{"formula": "amorphous InGaZnO4 (cooled at 3 K/ps)", "case": "O atom (bonded to 1 In, 1 Ga and 1 Zn; 2.89 Å from the defect) at interstitial H (charge +1; as a hydroxyl; nearest metals Zn at 2.4 Å, Zn at 2.4 Å, In at 2.5 Å, Ga at 2.6 Å and Ga at 2.9 Å)", "xc": "HSE06 on r2SCAN geometries", "remark": "such values missed their lab check; a learned potential made the glass; includes a lasting rearrangement of the glass", "electric quadrupole coupling constant C_Q of the O-17 nucleus [MHz]": 3.56}
{"formula": "silica", "sg": "No. 152", "case": "α-quartz structure, in hydrostatic tension", "xc": "RPBE", "remark": "not checked against measurements; the crystal gives way abruptly", "ideal hydrostatic tensile strength (first maximum of the true stress) [GPa]": 27.1, "average engineering linear strain at the stress maximum [%]": 15.2}
{"formula": "TiSi2(001) (C54, bare) vs. SiO2 (amorphous, 4.1 OH/nm²)", "case": "initial uptake of HfCl4 after the inhibitor butanal (100 Pa; a layer with a one-molecule gap in each cell wherever it stays), precursor at 10 Pa", "xc": "transition-state theory on r2SCAN+rVV10 (no better than guessing on published processes)", "remark": "this method missed its lab check on sticking probabilities; first steps on ideal surfaces, not a film's selectivity; one patch of a glass that a learned potential made; the slab has a lower form; this approach missed its lab check on selectivity; uptake on TiSi2(001) is rough", "log₁₀ of the uptake-rate ratio of TiSi2(001) to SiO2 at 150 °C": 0.0, "log₁₀ of the uptake-rate ratio of TiSi2(001) to SiO2 at 250 °C": 0.0}
{"formula": "formation of C* and O* from surface-bound CO on the (110) facet of Mo with preadsorbed C at an areal density of 8.9 nm⁻²", "case": "1.12 nm² cell", "xc": "harmonic transition-state theory on RPBE//rev-vdW-DF2", "remark": "the layer has a lower arrangement that the search missed; the surface itself rearranges; the layer rearranges into a higher form than its reference, and a lower one may exist; may include a further rebuilding of the surface; any barrier to entering the layer is left out", "log10(reaction probability per collision from the gas) at 300 °C, site blocking by the layer ignored": 0.0}
{"formula": "unsupported 8-cation-layer (101) slab cleaved from ferroelectric o-ZrO2 (Pca21)", "case": "polar axis c, with 2 × (F⁻ added on the positive face and O replaced by F on the negative face) per 37 Å² cell", "xc": "HSE06 on r2SCAN+rVV10 geometries", "remark": "not checked against measurements; the k-mesh can miss a band edge", "IP of the P+ surface [eV]": 8.31, "ionization energy of the negative polar surface [eV]": 6.43, "E_vac − E_CBM at the positive polar face [eV]": 3.42, "E_vac − E_CBM at the negative polar face [eV]": 1.53, "calculated bandgap energy (counting any surface states) [eV]": 4.90}
{"formula": "an isolated pair of neutral S and Co atoms", "case": "lowest electronic state found", "xc": "scalar-relativistic r2SCAN", "energy of the next electron configuration found above the lowest at 1.1 Å separation [eV]": 0.83, "energy of the next electron configuration found above the lowest at 1.2 Å separation [eV]": 0.19, "energy of the next electron configuration found above the lowest at 1.3 Å separation [eV]": 0.02, "energy of the next electron configuration found above the lowest at 1.4 Å separation [eV]": 0.42, "energy of the next electron configuration found above the lowest at 1.5 Å separation [eV]": 0.63, "energy of the next electron configuration found above the lowest at 1.6 Å separation [eV]": 0.67}
{"formula": "the gas-phase oxidative addition RhCl(CO)2 + SiH4 → RhH(SiH3)Cl(CO)2", "xc": "ωB97X-D3(BJ)", "Hirshfeld atomic charge on rhodium in reactant 1 [e]": 0.27, "Si–H interatomic distance for the bond undergoing reaction in the second reactant [Å]": 1.48, "second-reactant Mayer bond order for the Si–H bond that undergoes reaction": 0.96, "Hirshfeld atomic charge q(Si) in the second reactant [e]": 0.29}
{"formula": "gaseous CoHCl2", "case": "name: dichlorohydridocobalt", "xc": "ωB97X-D3(BJ)", "ZPVE [eV]": 0.219}
{"formula": "the gas-phase reaction GaH2(NCO) → GaH + HNCO", "xc": "ωB97M-V//PBE0-D3(BJ)", "remark": "not checked against measurements", "ΔH‡_298K for a single step [kJ mol⁻¹]": 249.9, "single-step Gibbs free energy barrier at 298 K and 1 bar [kJ mol⁻¹]": 247, "single-step Gibbs free energy barrier at 500 K and 1 bar [kJ mol⁻¹]": 246, "single-step Gibbs free energy barrier at 700 K and 1 bar [kJ mol⁻¹]": 244}
{"formula": "Σ29 (520)[001] symmetric tilt grain boundary in CsCl-type RuAl", "xc": "GGA-PBEsol", "remark": "not checked against measurements; a lower structure may exist", "excess energy of the grain boundary per unit area [J m⁻²]": 1.464}
{"formula": "surface reaction CH2OH(a) → CH2(a) + OH(a) over Si-terminated IrSi(011) (axes b < a < c)", "xc": "RPBE//rev-vdW-DF2", "forward barrier Ea,fwd, referenced to the adsorbed reactant [eV]": 0.09}
{"formula": "SiHCl* on tetragonal MoSi2(110) (Mo/Si termination)", "xc": "optB88-vdW//rev-vdW-DF2", "remark": "the same calculation in rev-vdW-DF2 missed its lab check; some starts fell apart, so it may be short-lived", "E_form (ref. SiH4(g), HCl(g), H2(g)) [eV]": -1.78}
{"formula": "homogeneous gas reaction in which RhCl(CO) oxidatively adds HCl to afford RhHCl2(CO)", "xc": "transition-state theory with Eckart tunneling on PBE0-D3(BJ)//ωB97X-D3(BJ)", "remark": "the same calculation in ωB97M-V missed its lab check on rates; needs a change of spin, so may be far slower; may be far slower at low pressure; a path in another spin may be far faster", "base-10 logarithm of the bimolecular rate constant in cm³ molecule⁻¹ s⁻¹ for the triplet path at 100 °C in the high-pressure limit": -16.9, "base-10 logarithm of the bimolecular rate constant in cm³ molecule⁻¹ s⁻¹ for the triplet path at 200 °C in the high-pressure limit": -15.8, "base-10 logarithm of the bimolecular rate constant in cm³ molecule⁻¹ s⁻¹ for the triplet path at 300 °C in the high-pressure limit": -15.0, "base-10 logarithm of the bimolecular rate constant in cm³ molecule⁻¹ s⁻¹ for the triplet path at 400 °C in the high-pressure limit": -14.4}
{"formula": "H-transfer step from adsorbed CH3CHCH2 to the Ir(111) surface, CH3CHCH2* → CH3CHCH* + H*", "xc": "harmonic transition-state theory on rev-vdW-DF2", "remark": "this method missed its lab check on barriers", "decadic logarithm of the forward rate coefficient in s⁻¹ at 200 °C": 11.2, "decadic logarithm of the forward rate coefficient in s⁻¹ at 300 °C": 11.4, "decadic logarithm of the forward rate coefficient in s⁻¹ at 400 °C": 11.6, "log10 kb (s⁻¹ per site, unit coverages) at 300 °C": 8.5, "base-10 logarithm of the reactive sticking coefficient at 300 °C": 0.0}
{"formula": "gaseous AlBr3", "case": "name: aluminium tribromide", "xc": "CCSD(T)//ωB97X-D3(BJ)", "remark": "not checked against measurements", "EA_v [eV]": 0.27, "adiabatic electron affinity Eea [eV]": 1.52, "vertical detachment energy (VDE) of the anion [eV]": 2.68}
{"formula": "monoclinic (P21/c) Hf0.5Zr0.5O2 with Ca on 6.25% of the cation sites and Nb on 12.5% of the cation sites", "case": "stress-free, one quasi-random Hf13Zr13Nb4Ca2O64 cell", "xc": "r2SCAN+rVV10", "Nb effective coordination number": 6.2, "mean interatomic distance from Nb to its bonded neighbors [Å]": 2.029, "Hf effective coordination number": 6.7, "mean interatomic distance from Hf to its bonded neighbors [Å]": 2.126, "Zr effective coordination number": 6.7, "mean interatomic distance from Zr to its bonded neighbors [Å]": 2.138}